Computed values

formula	symmetry	system	method	result	observed
LuGaO3	P63/mmc	on the lattice of LuAlO3	HSE06@PBE	theoretical band gap 4.76 eV	-
InAl5Te3Se3	-	sheet, in-plane ε_xx = ε_yy = +2%	DFT-LDA	mean electron mass 0.25 m_e	-
rutile TiO2	-	-	DFT (PBE)	elastic Debye temperature 772.9 K	Debye temperature 758 K (rutile)
W2Fe4O9 (tungsten iron oxide)	P-3c1, No. 165	-	r2SCAN meta-GGA	net moment 0.93 μB/atom	-
SnGeSi2O8	Cmm2	-3% biaxial strain in the (001) plane, other dimensions held	MACE-MPA-0 (machine-learned potential)	energy relative to the unstrained cell 29.12 meV/atom; mean in-plane stress, positive in tension -17.93 GPa	-
TaIrCo2	P4/mmm	+3.38% shear strain between [110] and [001]	DFT-LDA	density of states within about 0.2 eV of the Fermi level 0.885 states/eV per atom; mean Fermi velocity 2.928 10⁵ m/s	-
RbSO2F	P21/m	-1% biaxial strain in the (001) plane	HSE06@PBE	theoretical band gap 5.71 eV	-
GaB2N3	Imm2, No. 44	biaxially strained by +0.8% in the (001) plane	DFT (PBEsol)	static permittivity 9.4	-
GeSi3	Cm	+1.5% uniaxial strain along [100]	Tersoff (force field)	energy relative to the unstrained cell 2.023 meV/atom; uniaxial stress, positive in tension 2.112 GPa	-
ZrNb3Si4	Pm	at 2 GPa	DFT-LDA	density of states within about 0.2 eV of the Fermi level 0.530 states/eV per atom	-
AgO	P42/mmc	-	DFT-LDA	density of states within about 0.2 eV of the Fermi level 0.440 states/eV per atom; mean Fermi velocity 3.605 10⁵ m/s	-
MnFePtNi	Pmmm	+1.6% uniaxial strain along [100]	DFT (PBE)	volume 13.1 Å³/atom	-